{"compound": "Ni₈ScTi₁₅", "space_group": "R-3m, #166", "method": "LDA", "density of states within about 0.4 eV of the Fermi level [states/eV per atom]": 1.464}
{"compound": "ordered AlP₀.₄As₀.₆", "space_group": "C2, #5", "method": "r2SCAN+D4", "energy of formation [eV/atom]": -0.66}
{"compound": "AsFe₃", "space_group": "P6₃/mmc, #194", "system": "(0001) facet, 8.4 Å slab", "method": "HSE06", "calculated band gap [eV]": 0.00}
{"compound": "pyrite-type N₂Si", "system": "Zn-on-Si substitution, 1 out of 16", "method": "r²SCAN", "substitution energy [eV]": 5.58}